Computed values

Calculations on a surface Ta atom (bonded to 10 Ta, and to S of the adsorbate; 0.1 Å above the adsorbate-free surface's top heavy atom; one of 2 alike) beside intact adsorbed EtSH on clean Ta(110) surface (adsorbed at a surface density of 0.81 × 10¹⁴ per cm²) with r²SCAN+rVV10 (remark: at best metastable, as a reacted form is lower) yield a smallest bonded Ta–Ta distance of 2.80 Å, a largest bond length d(Ta–Ta) of 3.34 Å and an interatomic distance of the Ta-S bond (substrate to adsorbate) of 2.50 Å.